1. Ir at an Ta site in a-Ta2N, unweighted average over sites: PBEsol on r²SCAN geometries (remark: not checked against measurements; a learned potential made the glass; other atoms move most in some hops; some hops don't start from their lowest state; sites were chosen for an easy hop of the host's atom) ΔE‡ for the hop into a neighboring Ta vacancy 0.50 eV
2. first transition state in the aqueous cleavage of the Si-O bond of Si(CH3)2(OH)-OSi(OH)3 (a cluster model of a low-k organosilicate) by water, 3 further explicit waters, in pure water, associative path; at this point: Si-O forms and 2 H transfers: ωB97M-V/SMD//B3LYP-D4 Si–O(leaving group) Wiberg bond index 0.48, q_IAO(central Si) 1.66 e, IAO charge on the leaving O -1.05 e, Wiberg bond index of the forming Si–O bond 0.44
3. substrate-free ZrO2 film 8 cation layers thick, cut parallel to the (110) plane of the monoclinic P21/c crystal, surface loading of 1 H2O for every 39 Å² of each face: r²SCAN+rVV10 (remark: not checked against measurements) average metal–oxygen bond distance for surface O bonded to 3 cations 2.11 Å, avg. Bader charge of surface O (CN = 3) -1.31 e, average bond length d_avg between surface OH and its 1 coordinating cation 2.06 Å, average Bader charge per surface OH with 1 cation neighbor -0.68 e, average M–OH bond length for surface OH coordinated to 2 cations 2.14 Å, average Bader charge of surface OH bonded to 2 cations -0.69 e
4. amorphous InGaZnO4 with a low mass density of 5.53 g cm⁻³, O atom (bonded to 1 In, 2 Ga and 1 Zn; 3.69 Å from the defect) at an O vacancy holding one H (charge +1; as H on metal; the missing O was bonded to 1 In and 2 Ga; nearest metals Ga at 1.7 Å, In at 2.2 Å, Ga at 2.5 Å, Zn at 3.0 Å and Ga at 3.5 Å): r2SCAN (remark: not checked against measurements; a learned potential made the glass; without the cell's charged background, about 0.2 eV higher per unit of positive charge; with the core hole its sign may differ) initial-state ΔBE(O 1s) vs. the O mean in the defect-free film 0.39 eV, initial-state O 1s core-level shift (CLS) from the same atom's binding energy in the pristine structure 0.00 eV
5. H-precovered 4H-SiC(000-1) surface with bilayer steps, bare only where the reaction needs open sites, reaction SiHCl3(g) → SiHCl2* + Cl* (dissociative adsorption; SiHCl2 goes to the C atom and Cl to the Si atom) at an atom of a step's edge and a top atom bonded to it (bare Si and bare C), slab model with a 2.62 nm² lateral cell: ωB97M-V//r²SCAN+rVV10 (remark: not checked against measurements) adsorption energy of the reactant before it reacts (negative values mean binding) -0.60 eV, E_rxn (product vs. separated reactants) -3.62 eV
6. N vacancy close to the Si3N4/GaN interface for the two polar orientations of GaN, 6.0 Å deep in GaN from interface 2, the N-polar (000-1) face of GaN in contact with Si3N4, 4-fold Ga coordinated: r2SCAN (remark: one site in one model; one charge is only metastable; the same calculation in HSE06 missed its lab check) E(+1/0) − EV, with EV of GaN 2.38 eV, E(0/-1) − EV, with EV of GaN 2.53 eV
7. aqueous Si-Si bond oxidation reaction Si(SiH3)2(OH)-SiH3 + H2O2 (cluster model of silicon), with 6 extra water molecules treated explicitly, 1 mol L⁻¹ etchant, oxidation via a multistep mechanism: LC-ωPBE-D3(BJ)/SMD//B3LYP-D4 (remark: this method missed its lab check) activation free energy at 25 °C (largest rise from the reactants or any earlier minimum) 105.5 kJ/mol, log10 of the Eyring rate constant per bond (s⁻¹) at 25 °C and 1 M etchant -5.7
8. one CO2 molecule on free-standing monolayer h-BN with a ten-atom hole (two fused rings) whose 8 rim atoms each carry one H, the relaxed defect's two sides differ, and one is called the upper: transition-state theory on RPBE-D3(0) on r²SCAN+rVV10 geometries (remark: not checked against measurements; rough, by a factor of ten or more; no tunnelling) log₁₀ of the per-pore translocation rate in s⁻¹ from gas at 25 °C and 1 bar 6.8, log₁₀ of the per-pore translocation rate in s⁻¹ from gas at 400 °C and 1 bar 6.4
9. diffusion of Cd along the fcc Cu Σ5 (310)[001] symmetric tilt GB: RPBE (remark: the same calculation in r2SCAN missed its lab check) Cd_Cu–V_Cu pair migration barrier along [1-30] 1.31 eV, migration energy of the Cd interstitial or interstitialcy along [1-30] 1.26 eV
10. gaseous NiOCl, name: chlorooxonickel: ωB97M-V without VV10//ωB97X-D3(BJ) dipole moment 0.84 D
11. splitting of chemisorbed SiBrCH₃ into adsorbed SiCH₃ and a bromine adatom on Si-terminated WSi₂(112) with the tetragonal structure: r²SCAN+rVV10//rev-vdW-DF2 (remark: not checked against measurements) reaction energy at infinite separation of the adsorbed species -0.33 eV
12. porous organosilicate glass (SiCOH) with two methyl groups to three Si (modelled as Si27C18O45H54), reaction Si-O + HBr → Si-Br + H-O of one molecule with one Si-O bond, at one 1.64 Å bond picked for a low transition state, with the attacked Si bonded to 3 O and 1 C, and the leaving O to 2 Si at an angle of 128° to the bond, in the product: r²SCAN+rVV10 (remark: the glass is a bond-switching model) net atomic charge on the attacked Si (Bader) 3.02 e, QTAIM charge of the leaving O atom -1.47 e, Bader charge on the Br atom of the molecule -0.71 e, atoms-in-molecules (AIM) net charge of the transferred hydrogen 0.66 e